Hf4Zr2C3O2 (C2, No. 5) by r²SCAN+rVV10 (remark: doubtful: it includes the strain energy of another functional's geometry) -> mixing energy relative to Zr6C3O2 and Hf6C3O2 in the C2/m structure -1.287 meV per atom